Computed values

[r2SCAN] Zr at the Rh Σ3 (111)[11̄0] symmetric tilt GB (fcc), Γ = 1/0.75 atoms/nm² (remark: not checked against measurements; the host has moments that may be an artifact): FS segregation energy with the solute in its most stable site on either fracture surface, substitutional site in bulk Rh as zero (negative = bound) = -0.41 eV